Computed values

With harmonic transition-state theory on optB88-vdW//rev-vdW-DF2, we obtain for the dissociation of adsorbed CFO into adsorbed CF and O on Ru(0001) (remark: the same calculation in rev-vdW-DF2 missed its lab check on barriers) a log10 of the forward rate constant in s⁻¹ at 200 °C of 0.5, a log10 of the forward rate constant in s⁻¹ at 300 °C of 2.6, a log10 of the forward rate constant in s⁻¹ at 400 °C of 4.1 and a log10 of the reverse reaction rate per site in s⁻¹ at unit coverages and 300 °C of -5.1.
Calculations on vacancy-compensated Mn-doped Pca2₁ HfO₂, Mn on 3.12% of cation sites and vacancies on 1.56% of O sites (0 GPa, one Hf₃₁MnO₆₃ quasirandom supercell, spatially uniform +P to −P switching, tetragonal pathway) with r²SCAN+rVV10 (remark: this method missed its lab check; real films switch at far lower fields) yield an intrinsic coercive field for forward switching, from the steepest slope of the energy path of 16.8 MV/cm and an ideal coercive field from the steepest point of the switching energy profile, backward of 14.4 MV/cm.
With scalar-relativistic MP2, we obtain for an isolated pair of neutral Ne and Cu atoms (lowest electronic state found, head-on collision, by centre-of-mass energy) (remark: not checked against measurements; less sure, as one determinant describes the pair poorly; far from CCSD(T), as second order isn't enough) an apsis of the collision at 10 eV of 1.326 angstrom.
With PBEsol ΔSCF on r²SCAN+rVV10 geometries, we obtain for a surface Si atom (bonded to 3 Co and 3 Si, and to In of the adsorbate; level with the adsorbate-free surface's top heavy atom) beside intact adsorbed InCl3 on bare CoSi2(111), ending in a Si-Co-Si trilayer (coverage 0.91 per nm²) (remark: its lab check passed, but had no case like this; at best metastable, as a reacted form is lower) an EB(Si 2p3/2) (EF = 0, calibrated to one experimental line) of 99.03 eV and a Si 2p3/2 BE shift from the substrate signal of -0.55 eV.
Calculations on CH₃N(CH₂)CH₂CH(CH₃)O(ads) → CH₃CH(O)CH₂N(CH₂)CH₂(ads) + H(ads) on Ni-terminated δ-Ni₂Si(100) (axes b < a < c) with rev-vdW-DF2 (remark: this method missed its lab check) yield an activation energy from the adsorbed reactant of 0.70 eV.
With r²SCAN, we obtain for Mo (bcc) sigma-5 (210)[001] symmetric tilt boundary containing P (Γ = 1/0.89 atoms/nm²) (remark: only its sign was checked against measurements) a Rice-Wang ΔW_sep per solute, no solute migration to a better surface site after cleavage (< 0 embrittling) of -0.64 eV and a ΔW_sep (solute at its as-cleaved surface site) of -0.12 J m⁻².
Calculations on an O atom (bonded to 1 Ga and 2 Zn; 3.84 Å from the defect) at interstitial H (charge +1; as a hydroxyl; nearest metals Ga at 2.4 Å, Ga at 2.6 Å, Zn at 2.7 Å, Zn at 2.9 Å and In at 3.2 Å) in underdense amorphous InGaZnO₄ of density 4.75 g/cm³ with LAK on r²SCAN geometries (remark: such values missed their lab check; a learned potential made the glass) yield a ¹⁷O quadrupolar coupling constant C_Q of 3.71 MHz.
Calculations on an inhibitor layer of tris(dimethylamino)(methyl)silane (bound by SiMe(NMe2)3 + H* → SiC5H15N2* + C2H7N) on non-crystalline Al₂O₃ with 7.2 surface OH groups per square nanometer (A = 1.11 nm² per cell) with ωB97M-V//r²SCAN+rVV10 (remark: r2SCAN+rVV10 missed its lab check on layers' densities and losses; one patch of a glass that a learned potential made; the full layer is bonded otherwise than a lone molecule; the slab has a lower form) yield a θ_sat, until sites run out or further molecules gain over 0.7 eV less than the first of 1.8 molecules per nm².
With r²SCAN-D4//ωB97X-D3(BJ), we obtain for the gas-phase dissociative ionization e⁻ + TeH(NHMe) → TeH + NHMe⁺ (rearranged) + 2 e⁻ (remark: not checked against measurements) a thermodynamic threshold (T = 0 K) of 7.88 eV.
With r²SCAN+rVV10//rev-vdW-DF2, we obtain for Al(CH3)F2 adsorbed on Al-terminated RuAl(100) (remark: the same calculation in rev-vdW-DF2 missed its lab check on binding energies) a harmonic ΔG_ads at 200 °C, 10 Pa of -1.35 eV, a harmonic ΔG_ads at 300 °C, 10 Pa of -1.07 eV and a harmonic ΔG_ads at 400 °C, 10 Pa of -0.79 eV.
Calculations on a Ga atom (bonded to 4 O; 3.76 Å from the defect) at interstitial H (charge -1; as a hydroxyl; nearest metals Ga at 2.5 Å, In at 2.5 Å, Ga at 2.6 Å, Ga at 3.0 Å and Ga at 3.0 Å) in amorphous In-Ga-Zn oxide (In:Ga:Zn = 2:3:1) with r²SCAN (remark: such values missed their lab check; a learned potential made the glass; it may ionize in a larger cell; metals trap two of the electrons, and in HSE06 such forms are almost never as stable as charge +1) yield a C_Q(⁷¹Ga) of 11.1 MHz and an electric field gradient asymmetry parameter of 0.44.
Calculations on a parallel bilayer of ZrSe2 on GaSe in AbbA AbC stacking (sites lettered from the bottom, anions in capitals, strained to a common lattice) with rev-vdW-DF2 (remark: not checked against measurements) yield an electrostatic potential step Δφ across the slab (vacuum above minus below) of -189.6 mV.
Calculations on an O atom (bonded to 3 In and 1 Zn; 2.56 Å from the defect) at an O vacancy holding one H (charge -1; as H on metal; the missing O was bonded to 3 In and 1 Zn; nearest metals In at 1.9 Å, In at 2.2 Å, In at 2.2 Å, In at 2.4 Å and Zn at 2.9 Å) in a-InGaZnO (In:Ga:Zn = 4:2:3) with HSE06 on r²SCAN geometries (remark: such values missed their lab check; a learned potential made the glass; it may ionize in a larger cell; metals trap two of the electrons, and in HSE06 such forms are almost never as stable as charge +1; the sign means little, as η is near 1) yield a ¹⁷O quadrupolar coupling constant C_Q of -3.41 MHz.
Calculations on thermal ALD of Ir on Ir(111) from Ir(CH2CHCH2)3, then N2H4 (doses: 10 Pa for 2 s then 100 Pa for 10 s, with 5 s purges) with a mean-field microkinetic model on r²SCAN+rVV10//rev-vdW-DF2 (worse than guessing on published processes) (remark: this model missed its lab check; the precursor already loosens a ligand as it lands; the model has no sink for the precursor's carbon, so any that stays limits growth; no growth of Ir, with solid C favoured; that may be false, as this functional puts deposition too far uphill; not yet steady) yield a net growth per cycle (GPC) of Ir at 100 °C of 0.025 atoms/nm².
With r²SCAN, we obtain for a Ga atom (neighbours O at 1.87, 1.87 and 1.87 Å; H at 1.64 Å; nearest metal Ga at 3.09 Å; 1.64 Å from the defect) at an O vacancy holding one H (charge 0; as H on metal; the missing O was bonded to 3 Ga; nearest metals Ga at 1.8 Å, Ga at 2.2 Å, Ga at 2.2 Å, Ga at 3.0 Å and Ga at 3.2 Å) in glassy Ga₂O₃ (remark: a learned potential made the glass; this form is never the stable one in HSE06) a s-projected atomic spin population (PAW sphere) of 0.064 electrons, a p-orbital spin population in the atom's PAW sphere of 0.051 electrons and a d-projected spin population within the atomic PAW sphere of 0.004 electrons.
Calculations on the reaction GeH4(g) → GeH3* + H* (dissociative adsorption) at two bonded surface atoms (bare Si and bare Si) on H-covered Si(110) surface, apart from the reacting sites (A = 1.25 nm² per surface cell) with transition-state theory on RPBE//r²SCAN+rVV10 (remark: r2SCAN+rVV10 missed its lab check on barriers) yield a log10 of the rate in s⁻¹ per unoccupied site for gas-phase reactant at 1 Torr crossing the barrier at 400 °C of -1.6, a log10 of the rate in s⁻¹ per unoccupied site for gas-phase reactant at 1 Torr crossing the barrier at 600 °C of -0.6, a log10 of the rate in s⁻¹ per unoccupied site for gas-phase reactant at 1 Torr crossing the barrier at 800 °C of 0.1 and a log10 of the rate in s⁻¹ per unoccupied site for gas-phase reactant at 1 Torr crossing the barrier at 1000 °C of 0.7.
Calculations on Si on Hf's site in monoclinic HfO2 (P21/c) (in the growth that favours it most, with chemical potentials relative to the elements of 0 eV for Si and -2.11 eV for Hf) with r²SCAN with HSE06 band edges (remark: not checked against measurements) yield a defect formation energy at the valence band maximum (q = +4) of 0.23 eV, a defect formation energy at the valence band maximum (q = +3) of 0.59 eV, a defect formation energy at the valence band maximum (q = +2) of 0.97 eV, a defect formation energy at the valence band maximum (q = 0) of 2.78 eV, a defect formation energy at the valence band maximum (q = -1) of 7.26 eV and a defect formation energy at the valence band maximum (q = -2) of 12.19 eV.
Calculations on wurtzite GaN with Lu on 41.7% of the cation sites (stress-free, one quasi-random Ga28Lu20N48 cell, uniform polarization reversal through the layered hexagonal structure) with r²SCAN+rVV10 yield an average anion displacement during polarization switching, measured against the cations of 1.157 angstrom and an anion effective charge Z_eff averaged over its displacement of -3.04 e.
Calculations on the solution-phase reaction Si(CH₃)(OSiH₃)₃ + S(O)₂(OH)(OOH) → Si(OCH₃)(OSiH₃)₃ + H₂SO₄ (solvent: water) (non-ionized species at 1 mol·L⁻¹ in pure water, solvent not modeled explicitly) with r²SCAN-D4/SMD//B3LYP-D4 (remark: checked against only a few measurements) yield a reaction Gibbs energy ΔrG at 25 °C of -333.4 kJ mol⁻¹.
Calculations on the aqueous oxidation of the Si-Si bond of SiHF-Si on an edge of a ten-atom cage cut from silicon and capped with H, as on a (100) face (a cluster model of silicon) by peracetic acid (3 extra explicit H2O, [etchant] = 1 M, multistep oxidation pathway) with B3LYP-D4/C-PCM (remark: this method missed its lab check; a structure keeps a stray imaginary mode) yield a Gibbs energy change at 25 °C on going from the structure at the foot of the ωB97M-V barrier to the one at its top of 59.4 kJ mol⁻¹.
With ωB97M-V//ωB97X-D3(BJ), we obtain for the exchange reaction SiBr₄(g) + Al(CH₃)₃(g) → SiBr₃CH₃(g) + Al(CH₃)₂Br(g) (remark: not checked against measurements) a reaction enthalpy ΔHr (298 K) of -110.9 kJ mol⁻¹, a reaction Gibbs free energy (T = 100 °C, p = 1 bar) of -116.7 kJ mol⁻¹, a reaction Gibbs free energy (T = 200 °C, p = 1 bar) of -118.8 kJ mol⁻¹, a reaction Gibbs free energy (T = 300 °C, p = 1 bar) of -121.0 kJ mol⁻¹ and a reaction Gibbs free energy (T = 400 °C, p = 1 bar) of -123.2 kJ mol⁻¹.
With ωB97M-V/SMD//B3LYP-D4, we obtain for the oxidation of the Ge–Si bond in the SiGe cluster model Ge(SiH₃)₂F-SiH₃ by H₂O₂ in aqueous solution (3 extra explicit H2O, [etchant] = 1 M, multistep oxidation pathway) (remark: this method missed its lab check; ωB97M-V's barriers for Ge and SiGe are far above those from measured etch rates) an activation free energy at 25 °C (largest rise from the reactants or any earlier minimum) of 102.9 kJ mol⁻¹, a base-10 logarithm of the per-bond Eyring rate in s⁻¹ at 25 °C and an etchant concentration of 1 mol L⁻¹ of -5.2 and an Eyring log(k2/M⁻¹ s⁻¹) per bond at 25 °C and infinite dilution of -5.2.
Calculations on the gas-phase dissociation ZrCl2(OEt)⁻ → ZrCl(OEt)⁻ + Cl with ωB97M-V//ωB97X-D3(BJ) (remark: not checked against measurements) yield a 0 K dissociation energy of 5.25 eV.
Calculations on an unsupported (010) nanosheet comprising 6 cationic layers of m-Hf₀.₅Zr₀.₅O₂ (P21/c) (alternating Hf and Zr planes, 1 × (2 N substituted for 3 O) per 27 Å² cell on each surface) with r²SCAN+rVV10 (remark: not checked against measurements) yield a mean QTAIM charge of the cations in cation plane 1 from the surface with the higher vacuum level of 2.48 e, a mean QTAIM charge of the cations in cation plane 2 from the surface with the higher vacuum level of 2.54 e, a mean QTAIM charge of the cations in cation plane 3 from the surface with the higher vacuum level of 2.66 e, a mean QTAIM charge of the cations in cation plane 4 from the surface with the higher vacuum level of 2.66 e, a mean QTAIM charge of the cations in cation plane 5 from the surface with the higher vacuum level of 2.59 e and a mean QTAIM charge of the cations in cation plane 6 from the surface with the higher vacuum level of 2.38 e.
With r²SCAN+rVV10//rev-vdW-DF2, we obtain for the reaction Rh(CH2CHCH2)(CO)2(g) → Rh(s) + 1/2 CH3CHCH2(g) + 1/2 CH2CCH2(g) + 2 CO(g) (remark: this method missed its lab check, putting depositions too far uphill) a ΔE_elec of reaction of 1.71 eV, a Gibbs free energy of reaction at 200 °C and 1 bar partial pressure of each gas of 0.22 eV, a Gibbs free energy of reaction at 300 °C and 1 bar partial pressure of each gas of -0.06 eV and a Gibbs free energy of reaction at 400 °C and 1 bar partial pressure of each gas of -0.34 eV.
Calculations on the initial uptake of tricarbonyl(trimethylenemethane)ruthenium after the inhibitor butanethiol (100 Pa; a full layer wherever it stays) on clean Pt(111) vs. amorphous SiO₂ with 4.1 OH/nm² (precursor supplied at 10 Pa) with transition-state theory on optB88-vdW//r²SCAN+rVV10 (no better than guessing on published processes) (remark: r2SCAN+rVV10 missed its lab check on sticking probabilities; first steps on ideal surfaces, not a film's selectivity; one patch of a glass that a learned potential made; the reference surface relaxed to a lower form; the slab has a lower form; this approach missed its lab check on selectivity; uptake on Pt(111) may be too low) yield a lg of the substrate-to-substrate uptake rate ratio, Pt(111) divided by SiO₂, T = 150 °C of -36.6.
With r²SCAN+rVV10, we obtain for a freestanding (110)-oriented film of rocksalt AlN (Fm-3m, 16 cation layers thick) (clean slab) (remark: not checked against measurements) an effective CN in cation plane 1, numbered from the surface inward and averaged over both faces of 3.9, an effective CN in cation plane 2, numbered from the surface inward and averaged over both faces of 5.8, an effective CN in cation plane 3, numbered from the surface inward and averaged over both faces of 6.0, an effective CN in cation plane 4, numbered from the surface inward and averaged over both faces of 6.0, an effective CN in cation plane 5, numbered from the surface inward and averaged over both faces of 6.0 and an effective CN in cation plane 6, numbered from the surface inward and averaged over both faces of 6.0.
With r²SCAN+rVV10, we obtain for the etch step (*N)2(*NH)SiF + HF(g) → (*N)2SiF2···*NH2 (HF adding across the Si-N back bond (to *NH); biaxially strained by -4%) on NH₂/NH-terminated β-Si₃N₄(0001) (6.0 NH₂/nm², 6.0 NH/nm²) (simulation cell of 1.38 nm²) (remark: charges from the smooth valence density) a Bader charge on the reacting Si in the TS of 3.15 e, a Bader charge on the reacting N in the TS of -1.91 e, a Bader charge on the reacting F in the TS of -0.82 e and a Bader charge on the reacting H in the TS of 0.58 e.
Calculations on the dissociation of adsorbed AlH₂Cl into adsorbed AlHCl and H on W(110) with harmonic transition-state theory on r²SCAN+rVV10//rev-vdW-DF2 (remark: the same calculation in rev-vdW-DF2 missed its lab check on barriers) yield a log10 of the forward rate constant in s⁻¹ at 200 °C of 13.0, a log10 of the forward rate constant in s⁻¹ at 300 °C of 13.0, a log10 of the forward rate constant in s⁻¹ at 400 °C of 13.0, a log10 of the reverse reaction rate per site in s⁻¹ at unit coverages and 300 °C of 10.9 and a log10 of the probability of reaction per surface impingement from the gas at 300 °C of 0.0.
With PBEsol + Landauer transport, we obtain for the (32-51) twin boundary in hcp Hf (remark: the same calculation in r2SCAN missed its lab check) a specific resistance of 1.93 fΩ m², an electron reflection coefficient R (mean) of 50.5 % and a conductance per area from the Landauer formula of 0.2612 ×10¹⁵ S/m².
Calculations on H interstitial in amorphous In-Ga-Zn-O (In:Ga:Zn = 4:1:1) (charge +1, hydroxyl O bonded to Ga at 2.05 Å and In at 2.26 and 2.34 Å, next O at 1.77 Å from H) with r²SCAN (remark: a learned potential made the glass; this method's wavenumbers just missed their lab check) yield an O-H stretching vibration wavenumber without anharmonic correction of 3223 cm^-1, a d_O-H of 0.991 angstrom and a net Bader charge of H of 0.62 e.
Calculations on an In atom (with a share of the trapped electrons; neighbours O at 2.11, 2.26 and 2.28 Å; nearest metal In at 3.06 Å; 1.67 Å from the defect) at an O vacancy (charge 0; the missing O was bonded to 4 In; nearest metals In at 1.7 Å, In at 2.2 Å, In at 2.3 Å, In at 2.6 Å and Zn at 3.1 Å) in amorphous indium zinc oxide with an atomic In:Zn ratio of 1:1 with r²SCAN ΔSCF (remark: not checked against measurements; a learned potential made the glass; includes a lasting rearrangement of the glass) yield a ΔEB(In 3d) with respect to the pristine-film In average of -0.07 eV.